Calculated properties

At the r²SCAN level, the (001) surface of tetragonal UCoGa5 (P4/mmm, tetragonal) shows a *CH3 adsorption energy ΔE from r2SCAN of 0.83 eV.

At the r²SCAN level, the (001) surface of NbGeSb (P4/nmm) (slab: large) shows a *CH3 adsorption energy ΔE from r2SCAN of 0.44 eV.